Computed values

Crystal, Space group, Case, Method, Remark, Result
substitutional Sb at the Ru site 4.2 Å below the Al/Ru-terminated RuAl(110) surface, -, -, r2SCAN+rVV10 on rescaled rev-vdW-DF2 geometries, the same calculation in rev-vdW-DF2 missed its lab check on pure metals; the slab may have a lower magnetic state, formation energy of substitutional Sb at the Ru site relative to SbH3(g) − 3/2 H2(g) and Ru(s) 0.28 eV
near-surface H out-diffusion in Pd(111), -, "the most weakly bound atom of an adsorbed layer of 15.1 H atoms/nm² (9 per cell), with the others left on the surface, from its most stable site up to 2.15 Å deep to that on the surface", BEEF-vdW on rescaled rev-vdW-DF2 geometries, not checked against measurements, "effective barrier for the overall process, ZPE not included 0.09 eV"
Sc-doped antipolar orthorhombic Pbca HfO2 with 12.5% Sc on the cation sites and 3.12% charge-compensating O vacancies on the O sites, -, "clamped to the polar phase's (001) plane at -2% biaxial strain, in its own lowest orientation, one quasi-random Hf28Sc4O62 cell", r2SCAN meta-GGA, not checked against measurements, computed VBM–CBM gap (counting any defect levels) 4.29 eV
"MoSSe/MoSSe bilayer (AbA BcB, bottom layer S-Mo-Se, top layer Se-Mo-S, both read upward)", -, "under a vertical pressure of 2 GPa, sites lettered from the bottom, anions in capitals", DFT-LDA, not checked against measurements, valence band edge E_v relative to the vacuum above the top surface -5.958 eV; CBM vs. vacuum (top surface) -4.824 eV
the gas-phase protolysis NbF5 + CH3SH → Nb(CH3S)F4 + HF, -, -, transition-state theory with Eckart tunneling on ωB97M-V//ωB97X-D3(BJ), this method missed its lab check on rates, common logarithm of the high-pressure limiting rate coefficient in cm³ molecule⁻¹ s⁻¹ at 100 °C -19.7; common logarithm of the high-pressure limiting rate coefficient in cm³ molecule⁻¹ s⁻¹ at 200 °C -18.5; common logarithm of the high-pressure limiting rate coefficient in cm³ molecule⁻¹ s⁻¹ at 300 °C -17.6; common logarithm of the high-pressure limiting rate coefficient in cm³ molecule⁻¹ s⁻¹ at 400 °C -17.0
gas-phase reaction RuH2(O)F2 + H2 → RuH3(O)F + HF, -, -, ωB97M-V on a saddle from the learned potential OrbMol-v2, "not checked against measurements; DFT didn't confirm this saddle; a species has a lower, rearranged form", relative electronic energy ΔE of the singlet TS (separated reactants as zero) 116.2 kJ mol⁻¹
HfZrO4, Pc, "N on O's site next to W on Hf's site, polar orthorhombic phase, Hf and Zr in alternate (001) planes, charge -1, spin 1, on the O site with 2 Hf and 2 Zr at a mean 2.19 Å, about C1 symmetry, nucleus: Zr with 6 O at 2.11 to 2.33 Å and 1 N at 2.18 Å, 3.35 Å from the atom with the most spin", PBEsol on HSE06 geometries, not checked against measurements, C_Q(⁹¹Zr) 28.6 MHz
reaction Co(tmeda)Cl2* → Co(CH3N(CH2)CH2CH2N(CH3)CH3)Cl2* + H* on Si-terminated CoSi2(111) precovered with 16.1 Si per nm², -, "1.49 nm² cell, tmeda: tetramethylethylenediamine", rev-vdW-DF2, "this method missed its lab check on clean surfaces' barriers; only an estimate, as no saddle converged; a reactant or product has no intact minimum", "E_a,app (from the gas-phase reactant) 0.08 eV"